DFT results

* MoAl12 [Im-3]: r²SCAN+rVV10//rev-vdW-DF2 E_f -0.1 eV per atom
* Cu(H2O)4+ + HS- = Cu(HS)(H2O) + 3 H2O (in aqueous solution), ligand, in any protonation state: sulfide: PBE0-D3(BJ)/SMD//B3LYP-D4 with no outer waters (remark: the same calculation in ωB97M-V/SMD missed its lab check; the method's mean absolute error on like measurements is 8.8 log units) common logarithm of the equilibrium binding constant at 25 °C 21.3
* non-crystalline In–Ga–Zn oxide with [In]:[Ga]:[Zn] = 2:1:1, O atom (bonded to 1 In and 2 Ga; 3.19 Å from the defect) at interstitial H (charge -1; as H on metal; nearest metals Zn at 1.6 Å, In at 1.8 Å, In at 3.2 Å, In at 3.4 Å and Ga at 3.5 Å): r2SCAN (remark: not checked against measurements; a learned potential made the glass; usually not the lowest form at this charge; includes a lasting rearrangement of the glass; without the cell's charged background, about 0.2 eV higher per unit of positive charge; with the core hole its sign may differ) initial-state ΔBE(O 1s) vs. the O mean in the defect-free film -0.06 eV, change in the atom's initial-state O 1s binding energy on introducing the defect 0.05 eV
* 2H-molybdenum diselenide [P6_3/mmc], C on the Se site: DD-RSH-CAM ZPL energy for hole capture by the -1 charge state 0.83 eV, relaxation energy E_rel (hole capture, initial charge -1) 0.08 eV, peak photon energy emitted if hole capture by the -1 charge state is radiative 0.75 eV, luminescence band width at 300 K for capture of a hole by the defect with charge -1 0.15 eV
* wurtzite ZnO with Mg on 16.7% of the cation sites, (0001) film at 0% biaxial strain, one quasi-random Zn40Mg8O48 cell, single domain: r²SCAN+rVV10 clamped-ion piezoelectric constant e33 -0.59 C m⁻², internal-strain part of the piezoelectric stress constant e33 1.96 C m⁻², C33 at fixed internal atomic coordinates 304 GPa
* Al3Sc [Pm-3m], Ir migration by the vacancy mechanism, on Al's site, paired with a vacancy of Al, rich limits set by the pure elements or spontaneous vacancies, ignoring other compounds: optB86b-vdW on r²SCAN geometries (remark: the same calculation in r2SCAN missed its lab check; diffusion in real samples may be far faster) activation energy for diffusion including vacancy formation in the aluminum-rich limit 3.35 eV, activation energy for diffusion including vacancy formation in the scandium-rich limit 2.71 eV
* zinc-blende GaP [F-43m], F on P's site, charge +2, F relaxed off the site, no free-carrier scattering, 1e20 defects/cm³: PBEsol (partly with r²SCAN force constants) + T-matrix and Boltzmann transport (remark: the same calculation in r2SCAN missed its lab check on dopants that give free carriers; the defect's scattering is probably a little low) average phonon-defect scattering rate at 0.5 THz 0.098 ns⁻¹, average phonon-defect scattering rate at 1 THz 2.1 ns⁻¹, average phonon-defect scattering rate at 1.5 THz 21 ns⁻¹, average phonon-defect scattering rate at 2 THz 97 ns⁻¹, average phonon-defect scattering rate at 3 THz 72 ns⁻¹
* Ru [Fm-3m], Li on Ru's site at the coherent twin boundary on (111): r2SCAN (remark: this method missed its lab check; the reference site may not be converged) change in fault energy per 1% of sites, estimated for a dilute random solid solution -3.9 mJ/m²
* bare (100) face of MgO, C atom (in C5H7O2; bonded to 3 H and C; one of 2 alike) of reacted acetylacetone (enol) (split into C5H7O2 (on Mg) and H (on O)), surface coverage 0.71 nm⁻²: r²SCAN+rVV10 (remark: other products may be lower) length of the C–H bond 1.09 Å, bond distance R(C–C) 1.51 Å, height relative to the topmost heavy atom of the surface before adsorption 3.7 Å
* OH on an otherwise clean W(110) surface, adsorbed without dissociation, 0.88/nm²: RPA@PBEsol//r²SCAN+rVV10 (remark: not checked against measurements; the RPA's k-mesh may be too coarse) adsorption energy (negative if bound) -3.95 eV
* unsupported 8-cation-layer (011) slab cleaved from ferroelectric o-HfO2 (Pca21), c as the polar axis, uptake of 1 H2O per surface plus transfer of 1 H⁺ from the positive to the negative surface, cell area 37 Å²: r²SCAN+rVV10 (remark: not checked against measurements) film-center polar displacement along the bulk polar direction divided by the bulk polar displacement 106 %, magnitude of the cation off-centring relative to the anions, parallel to the surface, at the centre of the film 0.214 Å, polar displacement Δz (cation minus anion) in the central layers of the slab, toward the positive surface 0.219 Å
* gaseous SeO(OH), name: hydroxooxoselenium: ωB97X-D3(BJ) ZPE 0.436 eV
* reaction TiCp2* → Ti(Cp)* + (Cp)* on Al-terminated Al3Ti(110): harmonic transition-state theory on RPBE//rev-vdW-DF2 300 °C reverse rate constant per site at unit coverages, log10(k/s⁻¹) 5.0
* Pt2Si3 [P6_3/mmc], at the r2SCAN equilibrium geometry: PBEsol + Boltzmann transport with a constant mean free path (remark: the same calculation in r2SCAN missed its lab check) ordinary RH at 295 K (H ∥ a, low-field limit, negative if electron-like) 2.27 ×10⁻¹⁰ m³/C, RH (ordinary, B → 0, B ∥ c, T = 295 K, negative if electron-like) 0.205 ×10⁻¹⁰ m³/C, low-field ordinary Hall constant at 295 K, averaged over field directions (positive if hole-like) 1.58 ×10⁻¹⁰ m³/C
* α-cristobalite SiO2(101) with 4.9 single silanols per nm², band of the O-H stretch of OH bonded to Si (2 modes per cell) at the reacting site before the step O-H* + SiH2I2 → O-SiH2I* + HI, 1.6 nm² cell: rev-vdW-DF2 mean bond length ⟨r⟩ of the stretching bonds 0.976 Å
* hydrogenated amorphous silicon carbonitride (SiCN:H) with 39% H (modelled as Si36N22C28H54), one CO2 molecule, at one cell's lowest site, centred 2.51 Å from the nearest atom of the undisturbed glass, closest contact O to H 2.20 Å: rev-vdW-DF2 on r²SCAN+rVV10 geometries (remark: not checked against measurements; the glass is a bond-switching model; for the intact gas, which may also react with the glass) ΔE_sol (free gas → dissolved state, negative if exothermic) -0.52 eV
* an isolated pair of neutral Rh and Au atoms, lowest electronic state found, relative to the separate atoms: scalar-relativistic MP2 (remark: not checked against measurements) E_int at R = 0.4 Å 7992.5 eV, E_int at R = 1 Å 269.2 eV, E_int at R = 1.1 Å 169.4 eV, E_int at R = 1.2 Å 108.3 eV, E_int at R = 1.3 Å 69.19 eV, E_int at R = 1.4 Å 43.97 eV
* gaseous TiCl(NH2), name: amidochlorotitanium: ωB97X-D3(BJ) r(Ti-Cl) 2.261 Å, r(Ti-N) 1.919 Å, bond angle ∠(Cl–Ti–N) 141 °
* amorphous In-Ga oxide (In:Ga = 1:1), O atom (neighbours Ga at 1.88 Å (which has 3 O), In at 2.12 Å (6 O), In at 2.17 Å (6 O); 3.1 Å from the defect) at an O vacancy (charge 0; the missing O was bonded to 1 In and 2 Ga; nearest metals Ga at 1.5 Å, Ga at 1.6 Å, In at 2.3 Å, In at 3.5 Å and Ga at 3.6 Å): r²SCAN with a full core hole (remark: such values missed their lab check; a learned potential made the glass; includes a lasting rearrangement of the glass) chemical shift of the O K absorption edge onset vs. the same atom with the defect absent -0.25 eV, ΔE_centroid (O K-edge XAS, relative to the same atom without the defect) 0.08 eV
* amorphous InGaZnO4 surface bearing 6.9 OH groups per nm², reaction O-H* + O-W(NtBu)2(NMe2)* → (O)2W(NtBu)2* + HNMe2 (later ligand exchange; following O-H* + W(NtBu)2(NMe2)2 → O-W(NtBu)2(NMe2)* + HNMe2; the grafted W is bonded to one O and one OH of the surface), periodic surface cell, 1.16 nm²: r²SCAN+rVV10 (remark: not checked against measurements; one patch of a glass that a learned potential made) reaction energy to the separated products 0.32 eV, reaction energy to the adsorbed products, before desorption 0.56 eV
* zinc replacing one host atom in the outermost plane of the molybdenum (100) surface: r²SCAN+rVV10 on rescaled rev-vdW-DF2 geometries (remark: the same calculation in rev-vdW-DF2 missed its lab check on pure metals) substitution energy E_sub (Zn on the Mo site, elemental solid reference states) -1.07 eV, segregation energy E_seg with respect to the same type of site at a depth of 4.6 Å (negative if this site is favoured) -1.95 eV
* Mo2As3 [C2/m], r²SCAN geometry, b < c < a setting: r²SCAN+SOC resistivity times electron mean free path (same λ for all states, from the directional mean of the conductivity) 35.1 ×10⁻¹⁶ Ω m²
* gaseous RhCl⁻, doublet, anion of: rhodium monochloride: PBE0-D3(BJ)//ωB97X-D3(BJ) ΔEel(doublet → quartet) 0.07 eV
* 4H-silicon carbide [P6_3mc], complex of As on the Si site and a F interstitial, ground-state structure at each charge state q: DD-r²SCAN (remark: not checked against measurements) algebraically smallest eigenvalue of Pij, the elastic dipole tensor, in the 0 charge state (positive if the crystal expands) 14.0 eV, P2 (q = 0), elastic dipole tensor eigenvalue with P1 ≤ P2 ≤ P3 (positive for expansion) 15.4 eV, largest eigenvalue of the defect force-dipole tensor at charge 0 (positive when the defect expands the lattice) 16.2 eV
* aqueous Si-N acid hydrolysis of Si(NHSiH3)(NH2)2-NHSiH3 (SiN cluster model) with H3O⁺, 3 additional explicit H₂O, etchant at 1 mol L⁻¹, associative reaction path: PBE0-D3(BJ)/SMD//B3LYP-D4 (remark: this method missed its lab check; in ωB97M-V/SMD it lies below a neighboring minimum, so is no barrier from that side) G(TS3, 3 H transfers) − ΣG(isolated reactants) at 25 °C -9.1 kJ mol⁻¹, TS4 Gibbs energy ΔG referenced to the separate reactants at 25 °C (transfer of hydrogen) -5.9 kJ mol⁻¹
* indium(III) antimonide, Mo on the In site: r²SCAN+rVV10 Bader charge of the Mo atom in charge state +1 0.62 e
* metallic lead [Fm-3m], coherent twin interface on the (111) plane: LDA on r²SCAN geometries (remark: not checked against measurements) planar fault energy 22.3 mJ/m²
* gaseous C7F8, name: octafluorotoluene: ωB97M-V//ωB97X-D3(BJ) C 2p character of the added electron's orbital in the geometry-optimised anion 70 %, F 2p character of the added electron's orbital in the geometry-optimised anion 13 %, C 2s character of the added electron's orbital in the geometry-optimised anion 9 %, fraction of the excess-electron orbital not spanned by the occupied free-atom shells at the anion equilibrium geometry 7 %, rms radius of the added electron's orbital at the anion equilibrium geometry 2.1 Å
* the reaction Mo(NH3)Br4* → Mo(HBr)(NH2)Br3* on Mo/N-terminated β-Mo2N(001): rev-vdW-DF2 (remark: this method missed its lab check) Ea from the adsorbed reactant 1.42 eV
* SiHOCH(CH2N(CH3)2)(CH3) adsorbed on Ni-terminated δ-Ni2Si(100) (axes b < a < c): rev-vdW-DF2 d(Si–H) in the adsorbate 1.50 Å
* reaction Ti(CH3)Cl3(g) + 21/4 SiH3Cl(g) → TiSi2(s) + SiCl3CH3(g) + 3/4 SiHCl3(g) + 3/2 SiCl2(g) + 15/2 H2(g): CCSD(T) with measured sublimation enthalpies and rev-vdW-DF2's formation energy of the solid enthalpy change of the reaction at 298 K -0.01 eV
* β-Si3N4(0001) with 6.0 NH2 and 6.0 NH per nm², etch step (*N)2(*NH)SiF + FNO(g) → (*N)2SiF2 + *NH(NO) (FNO breaking the Si-N back bond (to *NH)), 1.50 nm² cell: r²SCAN+rVV10 (remark: not checked against measurements) adsorption energy of the reactant in the initial state, negative when bound -0.37 eV, reaction energy referenced to the separated reactants 0.68 eV